Calculated properties

r2SCAN molecular dynamics run on fluorinated rutile GeO2(110), with 5.6 terminal F and 5.6 bridging F per nm², recoil ejection of Ge from the surface, kick along the outward normal to the Ge atom, which has 4 Ge-O and 2 Ge-F bonds to the surface and lies 1.96 Å below the highest atom, 1.07 nm² cell at 0 K, one trajectory after a recoil of 17.16 eV, the departing fragment being the kicked atoms with any ligands that hung on them, less any that have broken away finished: upward displacement of the departing fragment at t = 94.39 fs = 3.55 Å, upward displacement of the departing fragment at t = 111.81 fs = 4.09 Å, upward displacement of the departing fragment at t = 129.59 fs = 4.51 Å
r2SCAN-D4//ωB97X-D3(BJ) run on protolytic elimination of HI from TaI5 + CH3SH to form Ta(CH3S)I4 in the gas phase (remark: the same calculation in ωB97M-V missed its lab check on transition metals' reaction enthalpies) finished: ΔH of reaction at 298 K = 3.9 kJ/mol